| Compound | Space group | System | Functional | Remark | Result |
|---|---|---|---|---|---|
| rhombohedral InGa4P2As3 | No. 160 | (0001) in-plane biaxial strain of +1.2% | MACE-MPA-0 (machine-learned potential) | - | E_strained − E_unstrained 2.962 meV atom⁻¹; mean in-plane stress (negative in compression) 1.637 GPa |
| triclinic Po3SeS5 | No. 1 | - | PET-MAD-S 1.6+D3(BJ) (machine-learned potential) | - | V/N 27.3 Å³/atom |
| rhombohedral PbSi3Ge4 | No. 160 | (0001) in-plane biaxial strain of -1.5% | r2SCAN | - | V/N 23.1 Å³/atom |
| rhombohedral Ge3Si2 | No. 166 | (0001) in-plane biaxial strain of +4.5% | PBEsol | - | V/N 23.2 Å³/atom |
| trigonal YAlO3 | No. 156 | (0001) in-plane biaxial strain of -3% | r2SCAN | - | E_strained − E_unstrained 24.04 meV atom⁻¹; mean in-plane stress (negative in compression) -10.68 GPa |
| rhombohedral FeAuF6 | No. 148 | - | HSE06 | without LO-TO splitting | highest phonon wavenumber at q = 0 (without LO–TO splitting) 589 1/cm |
| In2PTe | P4/mmm | - | TM | - | V/N 24.6 Å³/atom |
| InAl4P2N3 | R3m | - | r2SCAN | without LO-TO splitting | highest phonon wavenumber at q = 0 (without LO–TO splitting) 764 1/cm |